| Formula | Symmetry | Functional | Result |
|---|---|---|---|
| MoNi4Rh | C2/m | r²SCAN | field gradient Vzz (Mo) 1.94 ×10²¹ V/m²; field gradient's asymmetry (Mo) 0.10; quadrupole coupling size (Mo) 1.03 MHz; highest NQR line (Mo) 0.309 MHz; field gradient Vzz (Rh) 5.28 ×10²¹ V/m²; field gradient's asymmetry (Rh) 0.05 |
| LaMgNiIn₃ | Pmma | r²SCAN | field gradient Vzz (La) 5.11 ×10²¹ V/m²; field gradient's asymmetry (La) 0.73; quadrupole coupling size (La) 25.4 MHz; highest NQR line (La) 5.14 MHz; field gradient Vzz (Mg) -2.09 ×10²¹ V/m²; field gradient's asymmetry (Mg) 0.00 |
| V₃O₅F | P-1 | r2SCAN+U | field gradient Vzz (F) -8.38 ×10²¹ V/m²; field gradient's asymmetry (F) 0.39 |
| CoPtSe4 | C2/m | r2SCAN+rVV10 | field gradient Vzz (Co) 2.64 ×10²¹ V/m²; field gradient's asymmetry (Co) 0.36; quadrupole coupling size (Co) 26.9 MHz; highest NQR line (Co) 5.68 MHz |